Computed values

Task: estimate the r2SCAN+U+V (U and V by linear response) result for In2CrS4 (Imma) (element: Cr).
Answer: r2SCAN+U+V band gap 0.88 eV